Simulation summary

Compound; Case; Method; Remark; Result
the gas-phase reaction MoO(OMe)4 → MoO(OMe)3 + OMe; -; PBE0-D3(BJ); -; "Mo-O distance to the leaving ligand in the reactant 1.904 Å; total Wiberg-Mayer bond order to the leaving ligand 0.78; relaxed force constant of the bond that breaks 297 N/m; Bader charge on the leaving ligand in the reactant -0.53 e; electronic dissociation energy to unrelaxed fragments 390 kJ/mol"
InAs (F-43m) with a substitutional tin concentration of 1.1×10²¹ cm⁻³ (6.25% of the indium sublattice); periodic dopant array, charge state q = 0, cell fixed to the undoped r2SCAN+rVV10 lattice, no SOC; LAK on r²SCAN geometries; not checked against measurements; "spectral weight kept by the unfolded band (at the Fermi surface) 67 %; share of the band on Sn (at the Fermi surface) 14 %; share of the band on the replaced atom before doping (at the Fermi surface) 3.3 %"
amorphous oxide with a metal composition of In:Ga:Zn = 2:1:2; "O atom (of a hydroxyl; neighbours Zn at 2.04 Å (which has 4 O), In at 2.23 Å (5 O), In at 2.41 Å (4 O); H at 0.984 Å; 0.98 Å from the defect) at interstitial H (charge -1; as a hydroxyl; nearest metals Zn at 2.6 Å, In at 2.7 Å, In at 2.7 Å, Zn at 2.9 Å and In at 2.9 Å)"; r2SCAN; "not checked against measurements; a learned potential made the glass; it may ionize in a larger cell; metals trap two of the electrons, and in HSE06 such forms are almost never as stable as charge +1; without the cell's charged background, about 0.2 eV higher per unit of positive charge; with the core hole its sign may differ"; "initial-state O 1s binding-energy shift (relative to its element's mean in the defect-free film) 0.65 eV; initial-state O 1s binding-energy shift (relative to the same atom without the defect) 0.07 eV"
gas-phase dissociative ionization e⁻ + Nb(NtBu)Br → Nb(NtBu) + Br⁺ + 2 e⁻; -; PBE0-D3(BJ)//ωB97X-D3(BJ); not checked against measurements; thermochemical threshold energy at 0 K 15.79 eV
Al2O3; recoiling O atom, corundum structure, bonded to 4 Al, 190-atom cell at 0 K, kicked about 3° off [10-10], 39° from pointing at a bonded neighbour, on a line that passes 0.2 Å from the O atom 2.9 Å ahead, one trajectory after a recoil of 56.3 eV; RPBE on r²SCAN geometries; not checked against measurements; potential energy over the perfect crystal's (at the trajectory's highest frame) 39.39 eV
non-crystalline Si3N4 with 4.3 surface NH2 and 4.3 surface NH per square nanometer; inhibitor layer of 1,2-ethanedithiol (bound by ethanedithiol + NH2* → C2H5S2* + NH3), surface cell area 1.16 nm², 0.9 molecules nm⁻²; r²SCAN+rVV10; "one patch of a glass that a learned potential made; the slab has a lower form; this layer may not form"; "mean length of the S-Si bonds to the surface 2.19 Å; mean Bader charge of a molecule's largest adsorbed fragment -0.73 e; change in the cell's dipole moment from the uninhibited surface (positive if its positive end points outward) -0.26 e Å"
amorphous SiO2 with 4.1 OH/nm²; band of the symmetric C-H stretch of CH2 bonded to C and N (2 modes per cell) at the reacting site after the step O-H* + Hf(NEtMe)4 → O-Hf(NEtMe)3* + HNEtMe, cell area 1.5 nm²; r²SCAN+rVV10; "one small patch, and a learned potential made the glass; the product may have lower forms"; "mean length of the stretching bonds 1.103 Å; Cartesian force constant between the bond's two atoms (along the bond) 27.0 eV/Å²"
ring-closed CH(SiCl)CHCHCHCH adsorbed on the silicon-terminated (111) face of CoSi2; -; RPBE//rev-vdW-DF2; the same calculation in rev-vdW-DF2 missed its lab check; formation energy (against HCl(g), SiH4(g), CH4(g) and H2(g)) 6.01 eV
am-InGaZnO4; "O atom (neighbours Zn at 1.90 Å (which has 3 O), In at 2.08 Å (5 O), In at 2.12 Å (6 O); 2.55 Å from the defect) at interstitial H (charge 0; as H on metal; nearest metals Zn at 1.7 Å, Zn at 2.0 Å, Ga at 2.7 Å, Zn at 2.9 Å and In at 3.2 Å)"; HSE06 on r²SCAN geometries; "a learned potential made the glass; this form is never the stable one in HSE06"; "isotropic ¹⁷O hyperfine coupling -19.0 MHz; principal ¹⁷O hyperfine value (smallest in size) -1.3 MHz; principal ¹⁷O hyperfine value (middle in size) -1.4 MHz; principal ¹⁷O hyperfine value (largest in size) -54.3 MHz"
W(110) (clean surface); (cyclopentadienyl)tris(dimethylamido)zirconium adsorbed, 1.13 nm² supercell, gas pressure 10 Pa; transition-state theory on optB88-vdW//r²SCAN+rVV10; "not checked against measurements; crowded by its periodic images; the adsorbed molecule has a nearly broken bond"; log10 of the equilibrium fractional coverage by the intact molecule, ignoring reactions (250 °C) 0.0
solid Ge2H6S (SMILES [GeH3][S][GeH3]); molecular crystal, space group Pbcn, 8 formula units per primitive cell, hypothetical packing copied from the Si analogue; r²SCAN+rVV10//rev-vdW-DF2; the same calculation in rev-vdW-DF2 missed its lab check on differences between like compounds; "static sublimation energy (no vibrations) 59.3 kJ/mol; sublimation enthalpy at 298 K 54.1 kJ/mol"
gas-phase dissociation PH2(OSiMe3) → PH2 + OSiMe3; -; B2GP-PLYP-D3(BJ)//ωB97X-D3(BJ); not checked against measurements; bond dissociation energy at 0 K 3.97 eV